{"formula": "gas-phase reaction Ni(dmap)2 + HF → NiF(dmap) + Hdmap", "case": "dmap: 1-dimethylamino-2-propoxo", "xc": "transition-state theory on r2SCAN-D4//PBE0-D3(BJ)", "remark": "not checked against measurements; the saddle lies below the separated products; a ground state's spin is unsure; the reactants first form a complex; the products need a change of spin; the barrier from the reactants' complex may be much higher", "log10 k_eff (s⁻¹) per molecule at 100 Pa co-reactant pressure and 200 °C": 5.3, "log10 k_eff (s⁻¹) per molecule at 100 Pa co-reactant pressure and 300 °C": 5.2, "log10 k_eff (s⁻¹) per molecule at 100 Pa co-reactant pressure and 400 °C": 4.8}
{"formula": "wurtzite ZnO", "sg": "P63mc", "case": "Ir on Zn's site, charge +3, atom: O with 1 Ir at 1.88 Å and 3 Zn at 2.11 to 2.18 Å, 1.9 Å from the defect", "xc": "PBEsol ΔSCF on r2SCAN geometries", "remark": "such values missed their lab check; less sure, as charge may have moved towards the hole", "ΔBE(O 1s) vs. defect-free bulk [eV]": 2.27}
{"formula": "freestanding (111)-oriented monoclinic ZrO2 (P21/c) thin film with a thickness of 5 cation layers", "case": "with 4 HF taken up on each face per 49 Å² cell", "xc": "r2SCAN+rVV10", "remark": "not checked against measurements", "average bond length d of surface F atoms with 1 cation neighbor [angstrom]": 2.00, "mean q_Bader of surface F bound to 1 cation [e]": -0.74, "average bond length of 2-fold coordinated surface F [angstrom]": 2.09, "mean Bader charge q_B of μ_2-F at the surface [e]": -0.78, "average bond length of 3-fold coordinated surface O [angstrom]": 2.08, "mean Bader charge q_B of μ_3-O at the surface [e]": -1.29}
{"formula": "CsCl-type PdIn", "case": "(001) top surface, current in that plane and perpendicular to [100], single crystal with fully diffuse surfaces", "xc": "r2SCAN + a Boltzmann size-effect model", "remark": "not checked against measurements; its bulk resistivity comes from a calculation that missed its lab check", "square-wire resistivity at 295 K and 5 nm linewidth [μΩ cm]": 29.5, "square-wire resistivity at 295 K and 10 nm linewidth [μΩ cm]": 20.1, "square-wire resistivity at 295 K and 20 nm linewidth [μΩ cm]": 15.2}
{"formula": "CH3N(CH3)CH2CH2NCH2 adsorbate on the Ni/Si-terminated NiSi(111) facet", "xc": "optB88-vdW//rev-vdW-DF2", "remark": "the same calculation in rev-vdW-DF2 missed its lab check on binding energies", "adsorption free energy in the harmonic approximation at 200 °C and 10 Pa [eV]": -1.13, "adsorption free energy in the harmonic approximation at 300 °C and 10 Pa [eV]": -0.80, "adsorption free energy in the harmonic approximation at 400 °C and 10 Pa [eV]": -0.47}
{"formula": "SiHBr3 surface species on an WSi2(112) slab (tetragonal, Si-terminated)", "xc": "rev-vdW-DF2", "ΔZPE_ads [eV]": 0.02, "adsorbate net charge from Bader charge analysis [e]": -0.02, "adsorption-induced work function shift Δφ for a surface area of 1.24 nm² per adsorbate [eV]": -0.30, "harmonic ν_max of the adsorbate [cm-1]": 2210}
{"formula": "gas-phase dissociative electron attachment e⁻ + BiPh3 → BiPh2⁻ + Ph", "xc": "B2GP-PLYP-D3(BJ)//ωB97X-D3(BJ)", "remark": "not checked against measurements", "thermochemical threshold at 0 K [eV]": 1.33}
{"formula": "Hf(HCl)NCl adsorbate on the Hf/N-terminated HfN(100) facet", "xc": "RPBE//rev-vdW-DF2", "remark": "the same calculation in rev-vdW-DF2 missed its lab check; the program warned about an electronic state", "ΔE_f [Hf(s), HCl(g), NH3(g), H2(g) reference] [eV]": -1.89}